SevenNet-0 (machine-learned potential) gives Br4ClIZr2 in Amm2, orthorhombic (remark: doubtful: it includes the strain energy of another functional's geometry) an energy of mixing from ZrIBr2 and ZrClBr2 in the Cmcm structure of 3.035 meV/atom.